DFT results

orthorhombic HfNI (Cmcm) / DFT-HSE06 / theoretical electronic band gap 2.66 eV